First-principles data

| Formula | Space group | Case | Functional | Remark | ²⁹Si isotropic hyperfine coupling constant [MHz] | ²⁹Si dipolar hyperfine coupling T (A∥ = a_iso + 2T) [MHz] |
|---|---|---|---|---|---|---|
| 4H-SiC | - | Ti–F defect pair (Ti_{Si}–F_{C}), 4H polytype, charge 0, spin 1/2, on the hexagonal site of Si and the quasi-cubic site of C, about Cs symmetry, nucleus: Si with 3 C at 1.86 to 1.93 Å, 2.88 Å from the atom with the most spin, mean of 2 alike | hybrid DFT (HSE06) | the isotropic part lacks core polarization | -59.3 | -11.4 |
| diamond cubic Si | Fd-3m | Bi on Si's site next to a vacancy of Si, charge -1, spin 1, about C3v symmetry, nucleus: Si with 4 Si at 2.36 to 2.37 Å, 2.36 Å from the atom with the most spin, mean of 6 alike | DD-PBE0 on HSE06 geometries | the isotropic part lacks core polarization | -4.74 | -1.95 |